Crystal & Space group & Case & Theory & Remark & Result & expt. \\
\hline
SbI$_3$ (antimony triiodide) & - & freestanding sheet, biaxially strained in plane by +1.6% & PBEsol & - & theoretical minimum direct band gap 2.344 eV & - \\
VMoN2 & P-6m2 & -1% biaxial strain in the (0001) plane & PBE & - & average volume per atom 9.3 Å3/atom & - \\
ordered Zr$_{0.5}$Ti$_{0.5}$H & No. 47 & - & SevenNet-0 (machine-learned potential) & - & ΔE$_f$ -0.39 eV atom⁻¹ & - \\
FePdB$_2$ & No. 38 & -1.2% (001) biaxial strain & PET-OMat-S (machine-learned potential) & - & average volume per atom 9.2 Å3/atom & - \\
rock-salt scandium mononitride & - & under uniaxial strain of +1.5% in the [001] direction, other dimensions fixed & PW91 & - & density of electronic states g(E) within roughly 0.2 eV on either side of the Fermi level 0.021 states/eV per atom & - \\
Y$_2$Sc$_4$InN$_7$ & No. 160 & +1% (11$\bar{2}$0) biaxial strain & PET-MAD-S 1.6 (machine-learned potential) & - & average volume per atom 12.6 Å3/atom & - \\
Ca$_2$SbTaO$_6$ & No. 87 & under 4 GPa pressure & r2SCAN+D3(BJ) & - & reciprocal of the direction-averaged inverse hole effective mass 0.358 mₑ & - \\
HfSnO$_2$ & No. 150 & - & PBE & - & density of electronic states g(E) within roughly 0.4 eV on either side of the Fermi level 0.410 states/eV per atom & - \\
L10 CoFe & No. 123 & under 7.5 GPa pressure & PBE+D2 & - & net magnetization 2.25 Bohr magnetons per atom & CoFe (Pm-3m) at ambient pressure: saturation moment per atom 2.42 μB (ordered alloy) \\
MnNiAg$_2$ & No. 123 & - & PBE & without LO-TO splitting & highest Γ-point phonon frequency 196 cm^-1 & - \\
LiNbO$_3$ (LN) & No. 12 & +1% (001) biaxial strain & HSE06@PBE & - & theoretical band-gap energy 5.62 eV & unstrained LiNbO3 (R3c): band gap 4.19 eV (ultraviolet reflectivity) \\
Ti3VO8 & C222 & - & PBEsol & - & net magnetization 0.08 Bohr magnetons per atom & - \\